LaRhSn (P-62m, #189), (10-10) surface plane, outermost layer La, subsurface Rh by DFT-r2SCAN -> γ_surf 1.1 J m⁻²